Task: estimate the DFT-PBEsol result for the band of the bend of OH bonded to Si (one mode per cell) at the reacting site after the step O-Hf(C5H5)(NMe2)(OH)* + H2O → O-Hf(C5H5)(OH)2* + HNMe2 (earlier: HfCp(NMe2)3 binds at O-H and loses NMe2 as HNMe2, then H2O replaces the grafted group's NMe2 with OH, releasing HNMe2) on α-cristobalite SiO2(101) with 4.9 single silanols per nm² (1.6 nm² cell) (remark: not checked against measurements; the product may have lower forms; rough, from few k-points).
Answer: IR band intensity per simulation cell (sum over both field directions parallel to the surface) 40 km/mol